Computed values

formula  space group  case  method  result
Ca$_2$Pd$_3$AuAs$_4$  P$\bar{4}$m2, #115  neutral As vacancy defect (Vac$_{As}$) (site 3 of 3), 40-atom supercell  HSE06 hybrid DFT  density of electronic states g(E) within roughly 0.4 eV on either side of the Fermi level 0.346 states/eV per atom
IrGa2O6  -  (010) film, about 10 Å thick (on the ordered crystal's own axes)  GGA-PBEsol  E$_{vac}$ − E$_F$ 6.6 eV